Computed values

We ran PBEsol on HSE06 geometries on In on Hf's site next to Ta on Hf's site in monoclinic HfO2 (P21/c) (charge -1, spin 1/2, about C1 symmetry, nucleus: O with 1 Ta at 2.02 Å and 2 Hf at 2.07 to 2.12 Å, 2.02 Å from the atom with the most spin) and found that its isotropic ¹⁷O hyperfine coupling a is 3.20 MHz, its axial ¹⁷O hyperfine coupling b (A∥ = a + 2b) is -2.54 MHz, its quadrupole coupling eQVzz/h of ¹⁷O is -1.41 MHz and its net spin on the atom (in its Voronoi cell) is 0.028 electrons.
When a pair made of a substitutional Si impurity at the Al site and a substitutional Si impurity at the Al site in alpha-Al₂O₃ (#167) (charge +1, spin 1/2, about C1 symmetry, nucleus: O with 1 Si at 1.73 Å and 3 Al at 1.89 to 2.10 Å, 1.73 Å from the atom with the most spin) is calculated with hybrid DFT (HSE06) (remark: this charge is never the stable one), the isotropic ¹⁷O hyperfine coupling a is -113 MHz, the axial ¹⁷O hyperfine coupling b (A∥ = a + 2b) is -9.26 MHz, the net spin on the atom (in its Voronoi cell) is 0.063 electrons, the net s spin on the atom (in its PAW sphere) is 0.012 electrons and the net p spin on the atom (in its PAW sphere) is 0.039 electrons.
When a pair made of an O monovacancy and a substitutional Si impurity at the Zr site in monoclinic O₂Zr (#14) (charge -1, spin 1/2, on the O site with 3 Zr at a mean 2.09 Å, about C1 symmetry, nucleus: O with 3 Zr at 2.06 to 2.12 Å, 2.89 Å from the atom with the most spin) is calculated with PBEsol on HSE06 geometries, the isotropic ¹⁷O hyperfine coupling a is -28.2 MHz, the axial ¹⁷O hyperfine coupling b (A∥ = a + 2b) is -2.99 MHz, the quadrupole coupling eQVzz/h of ¹⁷O is 0.79 MHz and the net spin on the atom (in its Voronoi cell) is 0.037 electrons.